Calculated properties

| Crystal | Space group | System | Theory | Result |
|---|---|---|---|---|
| Y3InN | Pm-3m | ε_biax = +2.25% in the (001) plane, all other strains zero | DFT-PBEsol | density of states within about 0.2 eV of the Fermi level 0.405 states/eV per atom; Drude plasma energy (mean over directions) 3.044 eV; Drude plasma energy (in the basal plane) 3.072 eV; Drude plasma energy (along c) 2.987 eV; resistivity times mean free path, ρλ (mean over directions) 23.45 10⁻¹⁶ Ω m²; resistivity times mean free path, ρλ (in the basal plane) 23.01 10⁻¹⁶ Ω m² |
| HfPdAgAl | F-43m | at 10 GPa | DFT-PBEsol | density of states within about 0.2 eV of the Fermi level 0.373 states/eV per atom; mean Fermi velocity 5.289 10⁵ m/s |
| V2PdN | R3m | - | BLYP | density of states within about 0.2 eV of the Fermi level 0.786 states/eV per atom; mean Fermi velocity 2.743 10⁵ m/s |
| TiNiCuAl | P6_3mc | - | r2SCAN+rVV10 | density of states within about 0.2 eV of the Fermi level 0.540 states/eV per atom |
| PdNiSn4 | P4/mmm | - | WC | density of states within about 0.2 eV of the Fermi level 0.433 states/eV per atom |
| Nb2GaC MAX phase | P6_3/mmc | -0.75% isotropic strain within the (0001) plane | r2SCAN+D3(BJ)-ATM+SOC | density of states within about 0.2 eV of the Fermi level 0.405 states/eV per atom; energy relative to the unstrained cell 1.351 meV/atom; mean in-plane stress, positive in tension -2.202 GPa |
| RhNiSi4 | R-3m | - | DFT-r2SCAN | density of states within about 0.2 eV of the Fermi level 0.167 states/eV per atom; shear modulus (Hill average) 49.74 GPa; Young's modulus (Hill average) 136.1 GPa; elastic constant C11 243.7 GPa; elastic constant C12 131.7 GPa; elastic constant C13 130.3 GPa |
| Co2RuSi2 | I4/mmm | - | optB88-vdW | density of states within about 0.2 eV of the Fermi level 1.259 states/eV per atom |
| B19 TiPt | Pmma | ε_biax = +2% in the (001) plane, all other strains zero | SCAN+rVV10 | density of states within about 0.2 eV of the Fermi level 0.830 states/eV per atom; mean Fermi velocity 3.564 10⁵ m/s; energy relative to the unstrained cell 19.83 meV/atom; mean in-plane stress, positive in tension 9.670 GPa |
| MgTiAuPd | F-43m | - | TM | density of states within about 0.2 eV of the Fermi level 0.816 states/eV per atom; mean Fermi velocity 3.804 10⁵ m/s |
| Y4HfRu | P4/mmm | with the lattice vectors of Sc4HfRu | DFT (LDA) | density of states within about 0.2 eV of the Fermi level 0.995 states/eV per atom |
| BaPtS | P6_3/mmc | - | DFT-PBEsol | density of states within about 0.2 eV of the Fermi level 0.165 states/eV per atom |
| InGa2AsSb2 | P3m1 | - | v2-sregTM | density of states within about 0.2 eV of the Fermi level 0.059 states/eV per atom |
| SrCaPt2Ga2 | P-3m1 | with the lattice vectors of SrYPt2Ga2 | DFT-PBEsol | density of states within about 0.2 eV of the Fermi level 0.598 states/eV per atom; Drude plasma energy (mean over directions) 5.290 eV; Drude plasma energy (in the basal plane) 6.155 eV; Drude plasma energy (along c) 2.865 eV; resistivity times mean free path, ρλ (mean over directions) 12.05 10⁻¹⁶ Ω m²; resistivity times mean free path, ρλ (in the basal plane) 9.290 10⁻¹⁶ Ω m² |
| Sc2CoIn | P4/mmm | -1.5% isotropic strain within the (100) plane | v2-sregTM | density of states within about 0.2 eV of the Fermi level 0.452 states/eV per atom; mean Fermi velocity 4.453 10⁵ m/s; spin polarisation near the Fermi level 9.01 %; largest spin moment on one atom 1.286 μB |
| AlB2-type ZrB2 | P6/mmm | -2.4% [1-100] uniaxial strain | SCAN+rVV10 | density of states within about 0.2 eV of the Fermi level 0.092 states/eV per atom; energy relative to the unstrained cell 10.58 meV/atom; uniaxial stress, positive in tension -14.11 GPa |
| CaNi4GeP2 | P4/mmm | - | r2SCAN+rVV10 | density of states within about 0.2 eV of the Fermi level 0.576 states/eV per atom |
| beta-AuSe | - | +1.5% axial strain along [001] at fixed cross-section | r2SCAN+D3(BJ) | density of states within about 0.2 eV of the Fermi level 0.044 states/eV per atom |
| Ta5Rh | P4/mmm | - | DFT-r2SCAN | density of states within about 0.2 eV of the Fermi level 0.769 states/eV per atom |
| MgYAl | P63/mmc | - | DFT (LDA) | density of states within about 0.2 eV of the Fermi level 0.767 states/eV per atom |
| Zr4IrGa | I422 | - | HSE12s | density of states within about 0.2 eV of the Fermi level 0.663 states/eV per atom |
| NiPt | Pm-3m | - | DFT (LDA) | density of states within about 0.2 eV of the Fermi level 1.648 states/eV per atom |
| Zr3AgAl3Si2 | P-62m | - | vdW-DF3-opt1 | density of states within about 0.2 eV of the Fermi level 0.648 states/eV per atom |
| PdAg5 | Cmmm | - | MS-B86bl | density of states within about 0.2 eV of the Fermi level 0.266 states/eV per atom |
| Sc3Pb | P6_3/mmc | - | optB86b-vdW | density of states within about 0.2 eV of the Fermi level 1.960 states/eV per atom |
| Sc3Zn2Cd | P4/mmm | with the lattice vectors of Sc3Zn2In | r2SCAN+SOC | density of states within about 0.2 eV of the Fermi level 0.791 states/eV per atom |
| Fe2CoGa | F-43m | - | DFT-HSE06 | density of states within about 0.2 eV of the Fermi level 0.438 states/eV per atom; spin polarisation near the Fermi level -48.27 %; largest spin moment on one atom 3.107 μB |
| HgAt | F-43m | on the lattice of AgAt | DFT-HSE06 | density of states within about 0.2 eV of the Fermi level 0.487 states/eV per atom; mean Fermi velocity 5.987 10⁵ m/s |
| AuZn5 | P-62m | - | WC | density of states within about 0.2 eV of the Fermi level 0.156 states/eV per atom |
| Zr2InN MAX phase | - | +1% isotropic strain within the (11-20) plane | r2SCAN+SOC | density of states within about 0.2 eV of the Fermi level 0.408 states/eV per atom |
| BaCaPd | P2_1/m | - | DFT-r2SCAN | density of states within about 0.2 eV of the Fermi level 0.468 states/eV per atom |
| MgNbSb | P4/nmm | - | rev-vdW-DF2 | density of states within about 0.2 eV of the Fermi level 0.859 states/eV per atom |